crystal  symmetry  system  method  remark  result
TlSbO₄  P2/c  -  DFT (r2SCAN)  -  computed band gap 0.83 eV
Li₃In₁₇N₁₈(001)  Cm  -  DFT (r2SCAN)  -  surface energy 0.78 J/m²
Ru₇RhGe₁₂  P4̄  -  DFT (r2SCAN)  -  computed band gap 0.00 eV
TaMo₇Ge₄Si₁₂(110)  I4/mmm  -  DFT (r2SCAN)  -  surface energy 2.16 J/m²
PtGeSe  Pca2₁  hydrogen interstitial defect  a hydrogen-like model (on r2SCAN+rVV10's band mass)  a hydrogen-like estimate  defect's donor level, below the conduction-band bottom 0.00 eV; defect's deepest level, from the nearer band edge 0.00 eV
FeNiSn  Cmcm  -  DFT (r2SCAN)  -  density 8.92 g/cm³; energy above competing phases 142 meV/atom; cohesive energy 4.17 eV/atom; states at Fermi level 0.44 per eV per atom
In₃GeO₆  Cmc2₁  -  DFT (r2SCAN)  -  shear modulus 46 GPa; Young's modulus 125 GPa
MgBe₃TeSe₃  Pmn2₁  -  hybrid DFT (HSE06)  -  computed least direct gap 3.85 eV
Ba2Pa2O7  Fd-3m  -  r2SCAN+rVV10  -  net magnetic moment 0.00 μB per atom
ThRh₂Au  P4/mmm  non-spin-polarized  DFT (r2SCAN)  -  computed band gap 0.00 eV
orthorhombic TiNiSi  -  -  DFT (r2SCAN)  -  shear modulus 115 GPa; Young's modulus 286 GPa
ordered Sn₀.₁Ge₀.₁Si₀.₈  Cm  -  DFT (r2SCAN)  -  computed band gap 0.39 eV